a bilayer of BiTeBr (Te-Bi-Br from the bottom) on BiTeBr (Br-Bi-Te from the bottom) midway between AcB CaB and AcB AbC stacking, sites lettered from the bottom, anions in capitals
functional: HSE06-D3(BJ) on r2SCAN+rVV10 geometries
remark: not checked against measurements; sensitive to the layer spacing, which this method didn't relax
energy relative to AcB CaB stacking: 41.48 meV per unit cell

a bilayer of BiTeCl (Te-Bi-Cl from the bottom) on BiTeCl (Cl-Bi-Te from the bottom) midway between AcB CaB and AcB AbC stacking, sites lettered from the bottom, anions in capitals
functional: optB86b-vdW
remark: not checked against measurements; sensitive to the choice of valence shells
energy relative to AcB CaB stacking: 25.06 meV per unit cell
interlayer spacing between the facing atomic planes: 3.325 Å